Crystal  System  Method  Remark  Result
an O vacancy with added NH near the interface of amorphous Al2O3 on amorphous InGa3Zn2O8  0.7 Å into the amorphous Al2O3 from interface 1  HSE06  one site in one model; includes a wider rearrangement of the stack; this method missed its lab check  (+2/0) charge transition level above the VBM of amorphous InGa3Zn2O8 1.41 eV
Al_Ga with added H near the a-HfO2/a-InGa3Zn2O8 interface  1.1 Å into the a-InGa3Zn2O8 from interface 1  HSE06  one site in one model; one charge is only metastable; this method missed its lab check  (+1/-1) charge transition level above the VBM of amorphous InGa3Zn2O8 4.11 eV